Al2NiSc (Cmcm); DFT-PBEsol; atomic volume: 15.6 Å³ per atom
Mg2GePbP4 (I-4); rSCAN; atomic volume: 24.2 Å³ per atom